LAK on r2SCAN geometries gives an O atom (bonded to 2 Ga and 2 Zn; 2.71 Å from the defect) at interstitial H (charge -1; as H on metal; nearest metals Zn at 1.6 Å, Zn at 2.6 Å, Ga at 2.7 Å, Zn at 3.1 Å and In at 3.1 Å) in low-density amorphous InGaZnO4 (5.24 g/cm³) (remark: such values missed their lab check; a learned potential made the glass; usually not the lowest form at this charge) a ¹⁷O quadrupole coupling constant (C_Q) of 2.89 MHz.